[r2SCAN meta-GGA] strontium aluminum zirconium oxide Sr₇Al₆ZrO₁₈ [R-3]: heat of formation = -3.3 eV per atom
[r2SCAN meta-GGA] Ag5Ge [P4/mmm], no spin: heat of formation = 0.1 eV per atom
[r2SCAN+rVV10] Ca₂CrSiO₇·3H₂O [R3]: heat of formation = -2.0 eV per atom
[r2SCAN meta-GGA] Zr₃BN₅ [P2₁/c]: heat of formation = -1.7 eV per atom